formula  case  functional  remark  ⁷¹Ga quadrupolar coupling constant C_Q [MHz]  η (EFG)
amorphous InGaZnO4  Ga atom (neighbours O at 1.83, 1.83, 1.84 and 1.89 Å; nearest metal Zn at 2.94 Å; 2.18 Å from the defect) at an O vacancy (charge +2; the missing O was bonded to 3 In and 1 Ga; nearest metals Ga at 2.2 Å, In at 2.2 Å, In at 2.3 Å, In at 2.6 Å and Ga at 3.4 Å)  LAK on r2SCAN geometries  such values missed their lab check; a learned potential made the glass; the sign means little, as η is near 1  -20.3  0.95